CaAgSbTe3 in No. 11 / r²SCAN+rVV10 / nearest neighbours (Ag–Ag): 2.82 Å / nearest neighbours (Ag–Te): 2.88 Å / nearest neighbours (Sb–Te): 2.97 Å / nearest neighbours (Ca–Te): 3.22 Å
VCrMnSi in No. 216 / r2SCAN / nearest neighbours (Cr–Si): 2.48 Å / nearest neighbours (V–Cr): 2.48 Å / nearest neighbours (V–Mn): 2.48 Å
Ca5Pt2Ag2 in No. 64 / r2SCAN / nearest neighbours (Pt–Pt): 2.76 Å / nearest neighbours (Ca–Pt): 2.97 Å / nearest neighbours (Ca–Ag): 3.13 Å
La2ZrZn in No. 99 / r2SCAN / nearest neighbours (Zr–Zn): 2.86 Å / nearest neighbours (La–Zn): 3.27 Å / nearest neighbours (La–Zr): 3.45 Å
V4AuC3 in No. 194 / r2SCAN / nearest neighbours (V–C): 1.98 Å / nearest neighbours (V–Au): 2.84 Å
MgV2O2(BO3) in No. 55 / r²SCAN+U / nearest neighbours (B–O): 1.38 Å / nearest neighbours (Mg–O): 1.96 Å / nearest neighbours (V–O): 1.98 Å
Cs2Tm2HfS6 in C2/m / r²SCAN+rVV10 / nearest neighbours (Hf–S): 2.57 Å / nearest neighbours (Tm–S): 2.69 Å / nearest neighbours (Cs–S): 3.43 Å
ordered CsSnI0.5Cl2.5 in No. 38 / r²SCAN+rVV10 / nearest neighbours (Sn–Cl): 2.57 Å / nearest neighbours (Sn–I): 3.13 Å / nearest neighbours (Cs–Cl): 3.54 Å